Within r2SCAN, NiWF₆ (nickel tungsten fluoride) in R3̄, rhombohedral is found to have a formation enthalpy of -2.47 eV atom⁻¹.